## Ti3MoS2Se6 (#156)
rev-vdW-DF2 results
density: 5.172 g cm⁻³
average nearest-neighbour interatomic distance: 2.517 angstrom
lattice parameter a: 3.390 angstrom
lattice parameter c: 25.09 angstrom
average distance from the Ti site to its 6 nearest neighbors: 2.536 angstrom

## GdScTe2 (#166), uniaxial strain ∥ [1-100]: -0.8%
PBEsol results
avg. Fermi velocity vF: 2.993 10⁵ m/s
largest local spin magnetic moment μ_spin: 6.678 μ_B
strain energy: 0.214 meV per atom
uniaxial stress σ (positive in tension): -0.325 GPa

## ZrS2 (#225)
rev-vdW-DF2 results
remark: doubtful
density of states within about 0.2 eV of the Fermi energy: 0.147 states/eV per atom

## MnFeCo2Ni4 (#25), [100] axis strained by +2%, remaining dimensions unchanged
PBE results
net spin moment: 1.44 Bohr magnetons per atom